Simulation summary

When a (110) slab of Ti6C5 (approximately 9 Å thick) is calculated with hybrid DFT (HSE06), the average DOS within approximately ±0.2 eV of the Fermi level is 0.327 states/eV per atom.
When the (110) surface of CaMgAu2 in P4/mmm (12.1 Å film) is calculated with r2SCAN+SOC (remark: doubtful), the average DOS within approximately ±0.2 eV of the Fermi level is 0.520 states/eV per atom.
We ran DFT (r2SCAN) on LaO2 in P-1 and found that its average DOS within approximately ±0.2 eV of the Fermi level is 0.774 states/eV per atom.
When ScTaGa (001) in P4/nmm (film thickness 14.9 Å) is calculated with r2SCAN+D3(BJ)-ATM (remark: doubtful), the average DOS within approximately ±0.2 eV of the Fermi level is 0.440 states/eV per atom.